First-principles data

## Si2CGe (space group P-4m2), neutral Li_i defect, 32-atom simulation cell, with respect to the elemental phases
GGA-PBEsol results
defect formation enthalpy ΔHf: 0.47 eV

## W4SSe7 (space group Pm), neutral Se vacancy (site 3 of 7), 24-atom cell, from the pure elements
rVV10 results
defect formation enthalpy ΔHf: 2.81 eV

## stannite-type InZn2CuSe4, neutral V_Zn defect, 32-atom simulation cell, with respect to the elemental phases
MACE-MPA-0 (machine-learned potential) results
defect formation enthalpy ΔHf: 1.79 eV

## Al10WTa (space group P312), neutral Ta_Al defect (site 2 of 5), 36-atom simulation cell, with respect to the elemental phases
r²SCAN results
defect formation enthalpy ΔHf: -0.44 eV

## Cd3SSeTe (space group P3m1), neutral V_Se defect, 24-atom supercell, -1.5% in-plane biaxial strain, (0001)-oriented in the ordered crystal's frame, pure-element reservoirs
GGA-PBEsol results
defect formation enthalpy ΔHf: 2.67 eV

## ThGeSe (space group I4/mmm), neutral H interstitial, 30-atom cell, from the pure elements
r²SCAN results
remark: doubtful: the cells may differ in a second way, such as a distortion that only some of them made, so their differences needn't come from the stated change
defect formation enthalpy ΔHf: 0.36 eV

## Zn2Cd2SeTe3 (space group Pmm2), neutral Te_Se defect, 32-atom simulation cell, with respect to the elemental phases
PET-OMat-S (machine-learned potential) results
defect formation enthalpy ΔHf: 0.36 eV

## K5Te3 (space group I4/m), neutral V_K defect (15-fold site), 32-atom cell, K-rich growth conditions
SevenNet-l3i5 (machine-learned potential) results
defect formation enthalpy ΔHf: 1.74 eV

## NbHfCN (space group R3m), neutral V_N defect, 28-atom simulation cell, with respect to the elemental phases
r²SCAN results
remark: doubtful
defect formation enthalpy ΔHf: 2.56 eV

## TaNb2TiSi4 (space group Pmm2), neutral V_Ti defect, 32-atom simulation cell, with respect to the elemental phases
GGA-PBE results
remark: doubtful: it includes the strain energy of another functional's geometry
defect formation enthalpy ΔHf: 1.97 eV

## TiNi (space group P21/m), neutral V_Ti defect, in-plane strain: -1.5% biaxial, plane: (010), cell size: 24 atoms, μ_Ti at the Ti-rich limit
r²SCAN results
remark: doubtful: it includes the strain energy of another functional's geometry
defect formation enthalpy ΔHf: 3.23 eV

## CoPtNi (space group P3m1), neutral Ni vacancy, 27-atom cell, from the pure elements
MACE-MPA-0 (machine-learned potential) results
defect formation enthalpy ΔHf: 1.53 eV